[PBEsol] Cd2ZnS2Se (Cmc21): mass per unit volume = 5.022 g/cc, mean nearest-neighbour (NN) spacing = 2.409 Å, lattice constant a = 12.15 Å, b-axis lattice constant = 7.073 Å, unit-cell parameter c = 6.668 Å, average distance between Zn and its 4 nearest neighbours = 2.383 Å